When the (010) surface of Ta3W in Cmcm (ending in Ta3W over Ta3W) is calculated with r²SCAN, the half the trace of the surface stress tensor (tensile positive) is 3.7 N/m.